Computed values

1. InNO4 (P3121): DFT-PBEsol effective mass of electrons 0.32 m_0
2. Pb2ScNbO6 (P4/mmm), on the lattice of Ca2ScNbO6: DFT-PBE (remark: doubtful) effective mass of electrons 0.44 m_0